| Compound | System | Functional | Remark | Result |
|---|---|---|---|---|
| Pca2_1 Hf0.5Zr0.5O2 (010) slab in vacuum (6 cation layers) | [001] polar axis, layer-by-layer Hf/Zr ordering, adsorbate-free (2×1) cell | r²SCAN+rVV10 | not checked against measurements | spacing between cation layers 1 and 2 (counted from the surface, mean of both faces) 2.434 Å; spacing between cation layers 2 and 3 (counted from the surface, mean of both faces) 2.676 Å; spacing between cation layers 3 and 4 (counted from the surface, mean of both faces) 2.355 Å |
| Pca2_1 HfO2 (101) slab in vacuum (8 cation layers) | polarization axis c, -1.5% applied biaxial strain, 1 OH⁻ bound to the positively poled surface and as many H⁺ to the negatively poled one per 35 Å² cell | r²SCAN+rVV10 | not checked against measurements | spacing between cation layers 1 and 2 (counted from the polarization's positive face) 1.675 Å; spacing between cation layers 2 and 3 (counted from the polarization's positive face) 1.838 Å; spacing between cation layers 3 and 4 (counted from the polarization's positive face) 1.839 Å; spacing between cation layers 4 and 5 (counted from the polarization's positive face) 1.842 Å; spacing between cation layers 5 and 6 (counted from the polarization's positive face) 1.809 Å; spacing between cation layers 6 and 7 (counted from the polarization's positive face) 1.927 Å |
| a free-standing (010) film of 6 cation layers cut from antipolar orthorhombic (Pbca) ZrO2 | indexed on a 10.1 × 5.3 × 5.1 Å cell, with 2 H2O taken up on each face per 51 Å² cell | r²SCAN+rVV10 | not checked against measurements | spacing between cation layers 1 and 2 (counted from the surface, mean of both faces) 2.567 Å; spacing between cation layers 2 and 3 (counted from the surface, mean of both faces) 2.647 Å; spacing between cation layers 3 and 4 (counted from the surface, mean of both faces) 2.627 Å |